Calculated properties

## ZnGaAlTe$_{4}$ (zinc gallium aluminum telluride) (I$\bar{4}$, #82)
r²SCAN+rVV10 and r²SCAN results
Fröhlich polaron constant α of conduction electrons: 0.360
polaron binding energy for electrons: 9.8 meV
electron effective mass including polaronic renormalisation: 0.34 m_0
hole Fröhlich coupling constant: 0.438
polaron binding energy E$_{p}$ (holes): 12 meV
m$_{pol}$ (holes): 0.47 m_0